| crystal | space group | system | theory | remark | result |
|---|---|---|---|---|---|
| TaHf2Ge6(001) | #21 | 20.7 Å film | HSE06 | doubtful: it includes the strain energy of another functional's geometry | surface energy 1.77 J/m² |
| GaIn5P4As2 | #156 | neutral antisite As on the In sublattice (AsIn) (site 5 of 5), 36-atom cell | r2SCAN | - | mean outward shift of the defect site's first shell of neighbours -0.004 Å; largest shift of a host atom 0.013 Å |
| HgAg2GeSe2Te2(110) | #42 | 12.3 Å film | LDA | doubtful: the cells may differ in a second way, such as a distortion that only some of them made, so their differences needn't come from the stated change | calculated band gap 0.61 eV |
| LaRbSiC4N8 | #82 | neutral vacancy on the N sublattice (VN) (3-fold site), 30-atom cell | optB86b-vdW | - | net spin moment of the cell 1 μB; largest spin moment on one atom 0.239 μB |
| TaFeBa2O6 | #225 | Ni incorporated on the Fe sublattice (NiFe), 1 in 4 | HSE06 | not the ground state; doubtful: it includes the strain energy of another functional's geometry | substitution energy 2.69 eV |
| Cs2Sb2Al2O7 | #164 | - | HSE06 | - | calculated smallest direct gap 4.852 eV |
| K2AgSb | Cmcm | Zn substituting for Ag, 1 in 8 | SevenNet-l3i5 (machine-learned potential) | - | substitution energy 0.11 eV |
| ordered PtS0.75Se1.25 | - | Bi incorporated on the Pt sublattice (BiPt) (site 4 of 4) in a sheet, 8.33% Bi | r2SCAN | - | height between the outermost atoms 2.988 Å; mean distance from the doped site to its 6 nearest neighbours 2.780 Å; change in area per atom 1.211 % |
| Cu6Ag(010) | #71 | 8.7 Å film | CHGNet 0.3.0 (machine-learned potential) | - | surface energy 0.96 J/m² |
| Ga3Co6Fe(010) | #11 | 4.0 Å film | PBEsol | - | density of states within about 0.2 eV of the Fermi level 1.093 states/eV per atom; spin polarisation near the Fermi level -52.06 %; largest spin moment on one atom 2.747 μB |
| DyPd2In | Fm-3m | (110) surface, 4.7 Å film | GAM | - | surface energy 0.72 J/m² |
| 4H hexagonal Ag | - | substitutional Zn (ZnAg) (site 2 of 2), 1 in 36 | HSE06 | - | density of states within about 0.4 eV of the Fermi level 0.213 states/eV per atom |
| Cd2Hg4Zn6Te5Se7 | C2 | - | r2SCAN | - | mean distance from Se to its 4 nearest neighbours 2.574 Å; mean distance from Te to its 4 nearest neighbours 2.741 Å |
| ordered W0.75Mo0.25C | - | thin (100)-oriented layer, about 7 Å thick ({11-20} on the underlying hexagonal axes), with V for the outermost Mo | LDA | doubtful | density of states within about 0.2 eV of the Fermi level 0.508 states/eV per atom |
| CoRu2Sc3 | - | thin (110)-oriented layer, about 9 Å thick ({110} on the underlying cubic axes), with Ni for the outermost Co | HSE06 | - | density of states within about 0.2 eV of the Fermi level 0.648 states/eV per atom |
| NbTeI3 | #13 | two-dimensional crystal, 2 layers | HSE06+D3(BJ) | - | calculated band gap 1.33 eV |
| Bi4Se3S5 | Cm | - | rev-vdW-DF2 | - | hole mass (harmonic mean over directions) 0.292 m_e; energy of mixing from BiSe2 and BiS2 in the C2/m structure 10.06 meV/atom |
| orthorhombic CoLa2O4 | - | neutral vacancy on the Co sublattice (VCo), 28-atom cell, from the pure elements | PBEsol | doubtful | formation energy -0.91 eV |
| HfSc4N4 | #87 | - | PET-OMat-S (machine-learned potential) | - | bulk modulus 163 GPa |
| MgCr5TeSe7 | R3m | - | PBEsol | - | magnetic moment 1.14 μB per atom |
| SnSi5C3Ge3 | #25 | As incorporated on the C sublattice (AsC) (site 1 of 3), 1 in 12 | r2SCAN | - | lattice constant a 3.591 Å; lattice constant b 3.611 Å; lattice constant c 15.44 Å; mean distance from the doped site to its 4 nearest neighbours 2.477 Å; change in volume per atom 2.791 % |
| MnSc2MgO6 | #148 | - | PBEsol | without LO-TO splitting | highest zone-center phonon 689 cm⁻¹ |
| Sn6Ge2Te5Se3 | #71 | - | r2SCAN | doubtful: the cell and its end members may not have kept one structure | energy of mixing from Sn3GeTe4 and Sn3GeSe4 in the P4/mmm structure 13.65 meV/atom |
| CaRh2GaGe | I4mm | (100) surface, 4.2 Å film | HSE06 | doubtful: it includes the strain energy of another functional's geometry | surface energy 1.49 J/m² |